Calculations on a surface Zr atom (bonded to 7 O; 1.5 Å below the surface's top heavy atom; one of 4 alike) of monoclinic ZrO₂(001) hydroxylated to 7.5 bridged OH groups/nm² with r2SCAN ΔSCF on r2SCAN+rVV10 geometries (remark: its lab check passed, but had no case like this; its calibration, in a metal, may not carry over; less sure for a transition metal in a compound) yield a binding energy Eb of the zirconium 3d5/2 level with respect to the vacuum level on a scale anchored to one measured peak of 186.75 eV.